DFT results

- Ge$_4$O$_8$PbW (P2/m), fixed Ge$_4$WSnO$_8$ cell: LAK computed bandgap 0.00 eV